Formula & Space group & Case & Functional & Remark & Result & measured \\
\hline
Hf$_5$Zr & No. 187 & Ta at the Hf position (site 2 of 3), 1 in 20 & GGA-PBEsol & - & a 3.150 Å; lattice constant c 15.06 Å; mean distance between the dopant and its 12 nearest neighbours 3.106 Å; ΔV$_{atom}$/V$_{atom}$ -0.808 % & - \\
NaCd$_2$Ga & No. 216 & - & PBE+D3+SOC & - & atomic volume 21.8 Å3/atom & - \\
In$_4$AlSb$_5$ & No. 8 & - & r2SCAN+D4 & - & calculated band-gap energy 0.37 eV & - \\
Hf2ZrN2 & P2/m & - & PET-MAD-S 1.6 (machine-learned potential) & - & G$_{Hill}$ 101.2 GPa; aggregate Young's modulus Y (VRH) 254.3 GPa; ν$_{VRH}$ 0.256; isotropic aggregate V$_P$ 5.251 km/s; transverse acoustic velocity v$_T$ in polycrystalline form 3.005 km/s; Θ$_D$ (elastic) 411.3 K & - \\
ZrSn$_2$S$_6$ & - & In at the Sn position in a sheet, 1 in 6 & GGA-PBE & - & a 3.653 Å; b 19.50 Å; thickness d from the bottommost to the topmost atom 3.167 Å; mean distance between the dopant and its 6 nearest neighbours 2.670 Å; per-atom area change ΔA/A$_0$ -0.162 % & - \\
Sr2AlNbO6 & P4/mmm & - & HSE06@PBE & - & calculated band-gap energy 2.54 eV & - \\
L12 Fe$_3$Pt(111) surface & - & 6.4 Å film & GGA-PBE & - & electron work function 4.79 eV & - \\
FeCu$_4$Al$_5$ & No. 123 & Ru at the Fe position, 1 in 4 & WC & doubtful: it includes the strain energy of another functional's geometry & substitution energy -0.68 eV & - \\
WTiO$_4$(010) surface & No. 65 & 13.9 Å film & vdW-DF-C09 & - & surface energy per unit area 1.22 J/m² & - \\
BAl$_3$P$_2$As$_2$ & No. 156 & neutral As-on-Al antisite defect (next to 4 As), 32-atom cell, from the pure elements & MACE-MPA-0+D3(BJ) (machine-learned potential) & - & defect formation energy 1.23 eV & - \\
VTaC$_2$(110) surface & No. 123 & 4.4 Å film & GGA-PBEsol & - & density of states N(E) averaged over approximately E$_F$ ± 0.2 eV 0.481 states/eV per atom & - \\
L10 NiPd(110) surface & - & 3.8 Å film & GGA-PBE & doubtful: it includes the strain energy of another functional's geometry & surface energy per unit area 1.69 J/m² & - \\
elemental silicon & - & (001)-oriented film, about 10 Å thick & LDA & - & electron work function 4.55 eV & - \\
wurtzite zinc monoselenide & No. 186 & - & HSE06@PBE & - & calculated band-gap energy 2.41 eV & band gap = 2.79 eV (hexagonal) \\
CdSnO3 & C2/m & neutral Sn vacancy, 30-atom cell, from the pure elements & MACE-MPA-0 (machine-learned potential) & - & defect formation energy 9.65 eV & - \\
rhombohedral bismuth iron oxide & No. 161 & neutral O-site vacancy, 40-atom cell, from the pure elements & r2SCAN+rVV10 & doubtful: it includes the strain energy of another functional's geometry & defect formation energy 4.09 eV & - \\
orthorhombic nickel monogermanide(100) surface & - & 8.0 Å film & GGA-PBEsol & - & electron work function 4.70 eV & - \\
CoNiSi$_4$(10-10) surface & No. 166 & 5.4 Å film & LDA & - & electron work function 4.94 eV & - \\
Mg$_3$BrCl$_5$ & - & 2D form & PET-MAD-S 1.6 (machine-learned potential) & doubtful: the cell and its end members may not have kept one structure & alloy formation energy referenced to the corresponding MgCl$_2$ and MgBr$_2$ sheets 1.095 meV/atom & - \\
TaSnSe$_4$ & No. 164 & In at the Ta position, 1 in 4 & PBE+D3(BJ) & - & density of states N(E) averaged over approximately E$_F$ ± 0.4 eV 0.246 states/eV per atom & - \\
In$_3$As$_2$Sb(11-20) surface & No. 156 & 4.4 Å film & GGA-PBE & doubtful: it includes the strain energy of another functional's geometry & surface energy per unit area 0.34 J/m² & - \\
C-type lutetium disilicate(110) surface & - & 5.3 Å film & GGA-PBE & - & surface energy per unit area 1.05 J/m² & - \\
Y2Te5 & P21/m & Se substituting for Te (site 4 of 5), 1 in 20 & LDA & doubtful: it includes the strain energy of another functional's geometry & substitution energy -0.43 eV & - \\
Sc$_2$InN$_3$ & No. 139 & neutral Sc-site vacancy, 30-atom cell, from the pure elements & GGA-PBE & - & defect formation energy 8.75 eV & - \\